Simulation summary

At the DFT (r2SCAN) level, the (100) surface of Zr3GeO8 (space group I-42m) shows a specific surface energy of 1.57 J m-2.

According to r²SCAN+rVV10, hexagonal Ti$_{2}$Nb$_{7}$WSe$_{14}$S$_{2}$ (space group P$\bar{6}$m2) has an enthalpy of formation of -1.12 eV atom⁻¹.

According to r²SCAN+rVV10, trigonal NbCuAu₃As₃ (space group No. 143) has an enthalpy of formation of 0.00 eV atom⁻¹.

At the r²SCAN+U+rVV10 level, monoclinic PbTiO$_{2}$ (space group P2/m) shows a crystallographic density D$_{x}$ of 7.74 g cm⁻³, a formation energy with respect to competing phases of 66 meV per atom and a D(E$_{F}$) of 0.26 per eV per atom.

According to DFT (r2SCAN), hexagonal SrCo$_{2}$Rh$_{3}$ (space group P6/mmm) has an enthalpy of formation of -0.03 eV atom⁻¹.

At the r²SCAN+rVV10 level, trigonal Zr$_{2}$SnSe$_{6}$ (space group P$\bar{3}$1m) shows a magnetization M of 0.00 μB/atom.

According to DFT (r2SCAN), hexagonal ZrN (space group P6$_{3}$/mmc) (no spin) has an enthalpy of formation of -1.81 eV atom⁻¹. Measurements on ZrN (Fm-3m) find a formation enthalpy of -365.5 kJ/mol, or -1.894 eV/atom (298 K).

At the r²SCAN+rVV10 level, tetragonal CrTe (space group P4/nmm) (remark: the magnetic order is undecided) shows a magnetization M of 2.00 μB/atom. In the lab, CrTe (P63/mmc) shows a saturation moment per atom of 1.25 μB (0 K).

At the DFT (PBEsol) level, cubic Mg$_{2}$Co$_{6}$C (space group Fm$\bar{3}$m) shows a crystallographic density D$_{x}$ of 7.06 g cm⁻³, a formation energy with respect to competing phases of 89 meV per atom and a D(E$_{F}$) of 1.33 per eV per atom.

At the vdW-DF3-opt2 level, trigonal Ge$_{2}$Sb$_{2}$Te$_{2}$Se$_{3}$ (space group P$\bar{3}$m1) shows a magnetization M of 0.00 μB/atom.

According to r²SCAN+rVV10, tetragonal KTl$_{8}$SbTe$_{6}$ (space group I4/m) has a magnetization M of 0.00 μB/atom.

At the DFT (r2SCAN) level, rhombohedral CrRu$_{7}$Si$_{8}$ (space group R3) shows a maximum local moment m$_{max}$ of 2.51 μB, a saturation magnetic polarisation J$_{s}$ of 0.00 T, a modulus of the electron spin polarization P(E$_{F}$) of 0.00 % and an energetic preference for ferromagnetism over the lowest-lying alternative ordering of -17 meV per magnetic atom.

At the DFT (r2SCAN) level, orthorhombic Mo$_{2}$GaB$_{2}$ (space group Cmmm) (no spin) shows a crystallographic density D$_{x}$ of 8.50 g cm⁻³, a crystal binding energy relative to isolated atoms of 5.61 eV atom⁻¹ and a D(E$_{F}$) of 0.444 per eV per atom.

According to DFT (r2SCAN), cubic MgZn$_{7}$Co$_{16}$S$_{32}$ (space group P$\bar{4}$3m) has a calculated band-gap energy of 1.00 eV.

At the DFT (r2SCAN) level, monoclinic Ga$_{2}$HfO$_{3}$ (space group P2$_{1}$/c) shows a crystallographic density D$_{x}$ of 7.19 g cm⁻³, a formation energy with respect to competing phases of 59 meV per atom, a crystal binding energy relative to isolated atoms of 5.86 eV atom⁻¹ and a D(E$_{F}$) of 0.05 per eV per atom.

At the DFT (r2SCAN) level, orthorhombic SrCu$_{2}$F$_{6}$ (space group Pnma) shows a cell volume per atom of 13.4 Å³ per atom.

According to r²SCAN+U, Er8Mn3Mo5O28 (space group C2) has an enthalpy of formation of -3.00 eV atom⁻¹.

According to DFT (r2SCAN), the (310) surface of Mn3AlB (space group Pm-3m) has an E$_{vac}$ − E$_{F}$ of 4.27 eV.

According to DFT (r2SCAN), Th5Fe4OsC5H5 (space group P42/m) has a bulk modulus of 150 GPa.

According to DFT (r2SCAN), hexagonal Sc$_{2}$Zn$_{3}$Ge$_{3}$ (space group P6$_{3}$mc) (no spin) has a cell volume per atom of 18.2 Å³ per atom.

According to PBEsol+DMFT at 600 K with J = 0.3 eV, orthorhombic ZnVN$_{2}$ (space group Pna2$_{1}$) (j: 0.3, double counting: following, bands: pbesol, kelvin: 600) has a DMFT magnetic-ion character of the band-edge states (lesser of the two edge values, 0 if there is no gap or a broad band defines it) of 0.00 %.

According to r²SCAN+rVV10, tetragonal LiGaO$_{2}$ (space group I$\bar{4}$2d) has a crystallographic density D$_{x}$ of 4.26 g cm⁻³, a formation energy with respect to competing phases of 16 meV per atom and a crystal binding energy relative to isolated atoms of 4.82 eV atom⁻¹. In the lab, LiGaO2 (orthorhombic, class 2mm, Pna21) shows a density of 4.19 g/cm³.

According to r²SCAN+rVV10, tetragonal Li$_{2}$YbGeTe$_{4}$ (space group I$\bar{4}$2m) (remark: the magnetic order is undecided) has a maximum local moment m$_{max}$ of 0.10 μB and a saturation magnetic polarisation J$_{s}$ of 0.00 T.

At the r²SCAN+rVV10 level, trigonal C$_{3}$Sb$_{5}$As (space group P$\bar{3}$) shows a formation energy with respect to competing phases of 16 meV per atom and a D(E$_{F}$) of 0.09 per eV per atom.